Computed values

WCr, (001) film, about 12 Å thick, with Mo for the outermost W / HSE06 / calculated band gap: 0.00 eV
LaCu2P2, (10-11)-cut slab, about 12 Å thick (on the ordered crystal's own axes) / r²SCAN / calculated band gap: 0.00 eV
TiMnRhGe in F-43m / HSE06 / calculated band gap: 1.05 eV
In3Al2GaAs3Sb3 in P31m / PBEsol / calculated band gap: 0.00 eV
FrLiPo in P4/nmm / HSE12s+SOC / calculated band gap: 1.04 eV
In3PSb2 in P-3m1, (11-20) surface, 6.0 Å film / HSE06 / calculated band gap: 0.00 eV
Y2Fe3Al(10-10) in P6_3/mmc, 4.5 Å film / HSE06 / calculated band gap: 0.00 eV
Bi2In3SbTe9 in Cm, sheet, 2 layers / HISS+SOC / calculated band gap: 0.41 eV
FeNiTe in P-3m1, 2D sheet, 2 layers / HSEsol / calculated band gap: 0.00 eV
TlNiO3(100) in Pnma, 5.3 Å film / r²SCAN / calculated band gap: 0.16 eV
Bi8Te3SeS2 in Pm / HSE06+D3(BJ) / calculated band gap: 0.00 eV
MgPd5Al4 in P4/mmm / MS-PBEl / calculated band gap: 0.00 eV
RhPdBi4 in P4/mmm, (101) surface, 11.6 Å film / HSE06 / calculated band gap: 0.00 eV
CsPbBr3 in Cmcm / LDA / calculated band gap: 2.68 eV
Pb3CdS2Se2(11-20) in R-3m, 10.4 Å film / HISS+SOC / calculated band gap: 0.84 eV
BeCN2(100) in I-4m2, 14.8 Å film / r2SCAN+rVV10 / calculated band gap: 4.20 eV